Crystal	System	Method	Remark	Result
GaEt3 adsorbed on α-cristobalite SiO2(101) with 4.9 F per nm²	not dissociated, surface concentration 0.61E14 cm-2	RPBE-D3//r2SCAN+rVV10	not checked against measurements	binding energy to the surface (negative if bound) -0.50 eV
CH3CH2OH* on CO-precovered Ir(111), 7.8 CO nm⁻²	in-plane cell area 1.03 nm²	rev-vdW-DF2	this method missed its lab check on clean surfaces; the layer rearranges into a higher form than its reference, and a lower one may exist	ΔE_ads (negative for stable adsorption) -0.55 eV; change in E_ads with respect to the pristine surface (positive = less strongly bound) 0.23 eV
atomic N adsorbed on GaAs(100)-(2×2), ending in As-S pairs	coverage of 0.78 × 10¹⁴ cm⁻²	RPBE-D3//r2SCAN+rVV10	not checked against measurements	binding energy to the surface (negative if bound) -3.87 eV; energy of adsorption from half an isolated N2 molecule 1.19 eV
Ru(acac)2(CO)2 adsorbed on Ru(10-15) precovered with 5.9 Al per nm²	1.69 nm² cell, acac: acetylacetonate	rev-vdW-DF2	this method missed its lab check on clean surfaces	ΔE_ads (negative for stable adsorption) -4.54 eV
Ta(NMe2)5 adsorbed on Ge(100)-(2×1), with one OH and one H on each dimer, and every OH on the same side of the row	coverage 0.78 per nm², intact	rev-vdW-DF2//r2SCAN+rVV10	not checked against measurements; at best metastable, as a reacted form is lower in r2SCAN+rVV10	binding energy to the surface (negative if bound) -0.78 eV
RuF5 on Ru/Si-terminated RuSi(110) (CsCl type) with 4.1 I/nm² precoverage	in-plane cell area 0.97 nm²	optB88-vdW//rev-vdW-DF2	the same calculation in rev-vdW-DF2 missed its lab check on clean surfaces; the surface itself rearranges; an adsorbed state may be short-lived; it may split as it lands	ΔE_ads (negative for stable adsorption) -3.30 eV; change in E_ads with respect to the pristine surface (positive = less strongly bound) 1.38 eV
Al(CH3)2Cl adsorbed on Al-terminated RuAl(100) precovered with 1.9 tmm per nm²	1.07 nm² cell, tmm: trimethylenemethane	r2SCAN+rVV10//rev-vdW-DF2	the same calculation in rev-vdW-DF2 missed its lab check on clean surfaces	ΔE_ads (negative for stable adsorption) -2.00 eV; change in E_ads with respect to the pristine surface (positive = less strongly bound) -0.05 eV
SiH3Cl adsorbed on Si-terminated TaSi2(10-12) precovered with 6.5 I per nm²	1.53 nm² cell	RPBE//rev-vdW-DF2	the same calculation in rev-vdW-DF2 missed its lab check on clean surfaces; the surface itself rearranges; an adsorbed state may be short-lived	ΔE_ads (negative for stable adsorption) 0.11 eV
ClF3 adsorbed on bare hexagonal La2O3(0001)	coverage 0.83 per nm², intact	HSE06-D3//r2SCAN+rVV10	not checked against measurements; at best metastable, as a reacted form is lower in r2SCAN+rVV10	binding energy to the surface (negative if bound) -1.75 eV
RuO4 adsorbed on the clean MgO(100) surface	not dissociated, surface concentration 0.71E14 cm-2	rev-vdW-DF2//r2SCAN+rVV10	not checked against measurements; the gap nearly closes, so it's sensitive to the cell and method	binding energy to the surface (negative if bound) -0.79 eV
PF3 adsorbed on Al-terminated Ni2Al3(10-11)	-	rev-vdW-DF2	this method missed its lab check; an adsorbate has partly split; some starts fell apart, so it may be short-lived	ΔE_ads (negative for stable adsorption) -1.82 eV; ΔE_form with HF, PH3 and H2 gases as the energy reference -3.22 eV
HCOOH* on (CH3)3CN-precovered Mo(110), 2.9 (CH3)3CN nm⁻²	in-plane cell area 1.75 nm²	optB88-vdW//rev-vdW-DF2	the same calculation in rev-vdW-DF2 missed its lab check on clean surfaces	ΔE_ads (negative for stable adsorption) -1.30 eV